Computed values

HSE06 + SOC gives free carriers (electrons) in ScAl(BO3)2 (space group R-3) a Seebeck coefficient at 600 K and a carrier concentration of 1e+18 cm⁻³ of -805 μV/K, a Seebeck coefficient at 600 K and a carrier concentration of 1e+19 cm⁻³ of -607 μV/K, a Seebeck coefficient at 600 K and a carrier concentration of 1e+20 cm⁻³ of -409 μV/K and a Seebeck coefficient at 600 K and a carrier concentration of 1e+21 cm⁻³ of -216 μV/K.
r²SCAN + SOC gives free carriers (electrons) in Mg5CdS6 (space group C2/m) a Seebeck coefficient at 600 K and a carrier concentration of 1e+18 cm⁻³ of -554 μV/K, a Seebeck coefficient at 600 K and a carrier concentration of 1e+19 cm⁻³ of -357 μV/K, a Seebeck coefficient at 600 K and a carrier concentration of 1e+20 cm⁻³ of -173 μV/K and a Seebeck coefficient at 600 K and a carrier concentration of 1e+21 cm⁻³ of -47 μV/K.
HSE06 + SOC predicts that p-type conduction in RbSbS2 (space group P-1) has a Seebeck coefficient at 600 K and a carrier concentration of 1e+18 cm⁻³ of 763 μV/K, a Seebeck coefficient at 600 K and a carrier concentration of 1e+19 cm⁻³ of 564 μV/K, a Seebeck coefficient at 600 K and a carrier concentration of 1e+20 cm⁻³ of 366 μV/K and a Seebeck coefficient at 600 K and a carrier concentration of 1e+21 cm⁻³ of 172 μV/K.
HSE06 + SOC predicts that free carriers (electrons) in Sr3Y(BO3)3 (space group R-3) has a Seebeck coefficient at 600 K and a carrier concentration of 1e+18 cm⁻³ of -499 μV/K, a Seebeck coefficient at 600 K and a carrier concentration of 1e+19 cm⁻³ of -304 μV/K and a Seebeck coefficient at 600 K and a carrier concentration of 1e+20 cm⁻³ of -128 μV/K.
HSE06 + SOC predicts that holes in BaAsS3 (space group P21/c) has a Seebeck coefficient at 600 K and a carrier concentration of 1e+18 cm⁻³ of 757 μV/K, a Seebeck coefficient at 600 K and a carrier concentration of 1e+19 cm⁻³ of 558 μV/K, a Seebeck coefficient at 600 K and a carrier concentration of 1e+20 cm⁻³ of 360 μV/K and a Seebeck coefficient at 600 K and a carrier concentration of 1e+21 cm⁻³ of 160 μV/K.
r²SCAN + SOC gives p-type conduction in Ag2CuAsS4 (space group I-4) (remark: The undoped crystal's own electrons and holes change the coefficient by 10 μV/K or more up to 10¹⁸ per cm³ at 600 K and up to 10¹⁹ at 900 K, and the second set's often at heavier doping and lower temperature too. Those values, of which some even have their sign reversed, hang on the gap, and on giving electrons and holes the same relaxation time. r2SCAN usually makes a gap too narrow. HSE06 gives these bands a gap of 1.34 eV) a Seebeck coefficient at 600 K and a carrier concentration of 1e+18 cm⁻³ of 532 μV/K, a Seebeck coefficient at 600 K and a carrier concentration of 1e+19 cm⁻³ of 538 μV/K, a Seebeck coefficient at 600 K and a carrier concentration of 1e+20 cm⁻³ of 344 μV/K and a Seebeck coefficient at 600 K and a carrier concentration of 1e+21 cm⁻³ of 161 μV/K.
r²SCAN + SOC gives p-type conduction in NdAuGe (space group P6_3mc) (remark: The undoped crystal's own electrons and holes change the coefficient by 10 μV/K or more up to 10²⁰ per cm³ at 300 K, up to 10²¹ at 600 K and up to 10²¹ at 900 K, and the second set's often at heavier doping and lower temperature too. Those values, of which some even have their sign reversed, hang on the overlap, and on giving electrons and holes the same relaxation time. r2SCAN can close a real gap) a Seebeck coefficient at 600 K and a carrier concentration of 1e+18 cm⁻³ of -13 μV/K, a Seebeck coefficient at 600 K and a carrier concentration of 1e+19 cm⁻³ of -13 μV/K, a Seebeck coefficient at 600 K and a carrier concentration of 1e+20 cm⁻³ of -11 μV/K and a Seebeck coefficient at 600 K and a carrier concentration of 1e+21 cm⁻³ of 8 μV/K.
HSE06 + SOC predicts that free carriers (electrons) in Ga4BiAs3 (space group Amm2) has a Seebeck coefficient at 600 K and a carrier concentration of 1e+18 cm⁻³ of -10 μV/K, a Seebeck coefficient at 600 K and a carrier concentration of 1e+19 cm⁻³ of -100 μV/K and a Seebeck coefficient at 600 K and a carrier concentration of 1e+20 cm⁻³ of -79 μV/K.
HSE06 + SOC predicts that electrons in K3AlO3 (space group C2/m) has a Seebeck coefficient at 600 K and a carrier concentration of 1e+18 cm⁻³ of -482 μV/K, a Seebeck coefficient at 600 K and a carrier concentration of 1e+19 cm⁻³ of -286 μV/K and a Seebeck coefficient at 600 K and a carrier concentration of 1e+20 cm⁻³ of -115 μV/K.
HSE06 + SOC gives electrons in La3AsS6 (space group Cmc21) a Seebeck coefficient at 600 K and a carrier concentration of 1e+18 cm⁻³ of -692 μV/K, a Seebeck coefficient at 600 K and a carrier concentration of 1e+19 cm⁻³ of -494 μV/K, a Seebeck coefficient at 600 K and a carrier concentration of 1e+20 cm⁻³ of -297 μV/K and a Seebeck coefficient at 600 K and a carrier concentration of 1e+21 cm⁻³ of -106 μV/K.
r²SCAN + SOC predicts that free carriers (electrons) in PO2F (space group P2_12_12_1) has a Seebeck coefficient at 600 K and a carrier concentration of 1e+18 cm⁻³ of -516 μV/K, a Seebeck coefficient at 600 K and a carrier concentration of 1e+19 cm⁻³ of -319 μV/K and a Seebeck coefficient at 600 K and a carrier concentration of 1e+20 cm⁻³ of -140 μV/K.
r²SCAN + SOC predicts that p-type conduction in CsGa7 (space group R-3m) (remark: The undoped crystal's own electrons and holes change the coefficient by 10 μV/K or more up to 10²⁰ per cm³ at 300 K, up to 10²⁰ at 600 K and up to 10²⁰ at 900 K, and the second set's often at heavier doping and lower temperature too. Those values, of which some even have their sign reversed, hang on the overlap, and on giving electrons and holes the same relaxation time. r2SCAN can close a real gap. HSE06 gives these bands no gap) has a Seebeck coefficient at 600 K and a carrier concentration of 1e+18 cm⁻³ of -43 μV/K, a Seebeck coefficient at 600 K and a carrier concentration of 1e+19 cm⁻³ of -43 μV/K, a Seebeck coefficient at 600 K and a carrier concentration of 1e+20 cm⁻³ of -44 μV/K and a Seebeck coefficient at 600 K and a carrier concentration of 1e+21 cm⁻³ of 1 μV/K.